Compound	Space group	Method	Computed smallest direct gap [eV]
Bi1 Li2 Nb1 O6	R3	HSE06	2.806
3R-MoS2	-	PBE0@PBE	3.000